Computed values

an isolated Au atom on 2×1-reconstructed Si(100) with each dimer atom capped by one Cl was studied in HSE06//r²SCAN+rVV10 (remark: the same calculation in r2SCAN+rVV10 missed its lab check on barriers; it lies within the top layers, so is no ordinary adatom; may depend on the cell and k-mesh), where its hopping diffusion barrier in the second easiest direction equals 0.868 eV.
Au/NiSi(010) (single adatom, clean surface, Pnma setting with b shortest) was studied in r²SCAN+rVV10 (remark: this method missed its lab check on barriers; a lower route may have been missed; the thin slab distorts; the surface is metastable, as it has a lower form), where its hopping diffusion barrier in the second easiest direction equals 1.262 eV.